First-principles data

## Zn2SeTe [No. 160]
r²SCAN results
calculated maximum bandgap in the neighbourhood of the Fermi energy: 0.964 eV
calculated HOMO-LUMO energy gap ΔE_HL: 0.964 eV
experiment: ZnSe0.5Te0.5 (alloy, F-43m): band gap = 2.12 eV

## Mg2Rh2Al [No. 127], neutral vacancy on the Mg sublattice (V(Mg)), periodic cell with 40 atoms
HISS results
density of electronic states g(E) within roughly 0.4 eV on either side of the Fermi level: 0.145 states/eV per atom

## Cu3Si (tricopper silicide) [No. 221], (111) face, d_slab = 6.2 Å
r²SCAN results
mean NN distance: 2.534 angstrom
height difference between the highest and lowest nuclei in the film: 4.243 angstrom
shortest nearest-neighbor distance: 2.525 angstrom

## Ba9In4 [No. 87], (101) face, d_slab = 16.2 Å
PBEsol results
E_surf: 0.42 J m-2

## Y3Sc2AlN6 [C2/m], neutral Sc-on-Y antisite (site 2 of 2), 36-atom cell
HISS results
calculated maximum bandgap in the neighbourhood of the Fermi energy: 1.804 eV
calculated HOMO-LUMO energy gap ΔE_HL: 1.804 eV

## LaTi2Rh2 [I4/mmm], neutral Ti vacancy, 25-atom cell
HSE06 results
density of electronic states g(E) within roughly 0.4 eV on either side of the Fermi level: 0.748 states/eV per atom

## Ta3W2Mo [No. 156], (11-20) face, d_slab = 4.6 Å
rev-vdW-DF2 results
E_vac − E_F: 4.94 eV

## Ni5SiSe2 [I4/mmm], sheet, 2 layers
HSE06+D3(BJ) results
E_vac − E_F: 4.90 eV

## Ca6Pd5Ag, thin film exposing the (010) face, approximately 15 Å thick, {110} in cubic notation, with strontium replacing the outermost calcium
r²SCAN results
E_vac − E_F: 2.31 eV

## CoPt2Ge4 [No. 12]
PBEsol results
bulk modulus B_0: 145 GPa

## Pd2Sn3 [P63/mmc], (0001) surface, 13.0 Å film
HSE06 results
remark: doubtful
density of electronic states g(E) within roughly 0.2 eV on either side of the Fermi level: 0.371 states/eV per atom

## ZrTiPdIn [No. 99], neutral Ti-on-In antisite defect (Ti(In)), periodic cell with 32 atoms
r²SCAN results
average nearest-neighbor outward relaxation at the defect site: -0.045 angstrom
maximum host-atom displacement: 0.148 angstrom